Simulation summary

At the BEEF-vdW on rev-vdW-DF2 geometries level, an ordered monolayer of the thiol C11H25NS (R-SH → RS* + ½ H2, R = 11-aminoundecyl) on adsorbate-free Co(0001) surface (4.76 molecules per nm², 1 per cell) (remark: not checked against measurements; uncertain by about 0.2 μB) shows a FM slab spin moment difference, coated minus uncoated of -0.5 μB per molecule.

At the rev-vdW-DF2 level, an ordered monolayer of the carboxylic acid C13H10O2 (R-COOH → RCOO* + ½ H2, R = biphenyl-4-yl) on adsorbate-free Ni(111) surface (3.85 molecules per nm², 2 per cell) (remark: not checked against measurements; uncertain by about 0.2 μB) shows a FM slab spin moment difference, coated minus uncoated of 0.1 μB per molecule.